DFT results

Within r2SCAN+D3(BJ)-ATM, HfVS2Se2 [Cm, #8] is found to have a theoretical bandgap of 0.00 eV.
The (010) surface of TiWNi2Si2 [P21/m] (5.4 Å film) was studied in HISS, where its theoretical bandgap equals 0.00 eV.